Calculated properties

O4PtTi (P2/m) / HSE06+D3(BJ) (remark: doubtful) / theoretical band-gap energy 1.36 eV
F9GaSc2 (P-3m1), -3.6% uniaxial strain along [0001] / HSE06 hybrid DFT / theoretical band-gap energy 9.03 eV
Re2SSeTe2 (R3m) / rVV10 / theoretical band-gap energy 0.00 eV
C32H22O2 (P2_1/c) / DD-r2SCANH / theoretical band-gap energy 3.06 eV
AuBaCu2 (R-3m) / HISS / theoretical band-gap energy 0.00 eV
Ag2CdSiTe4 (I-4) / HSE06 hybrid DFT / theoretical band-gap energy 1.49 eV
CrO6S (P4/mmm) / DFT (PBEsol) / theoretical band-gap energy 0.00 eV
CuSe (R3m) / PBEsol+DMFT / theoretical band-gap energy 0.00 eV
CuO2Pt (P2/m), on the lattice of PtAgO2 / mBEEF / theoretical band-gap energy 0.17 eV
Mg2SeS (P-4m2), -2% uniaxial strain along [100] / HSE06 hybrid DFT / theoretical band-gap energy 3.76 eV
MoSSe3W (Pm), -1.6% uniaxial strain along [010] / PBE0@PBE / theoretical band-gap energy 2.03 eV
Ca5P8 (C2/m), +1% biaxial strain in the (001) plane / TPSS / theoretical band-gap energy 1.27 eV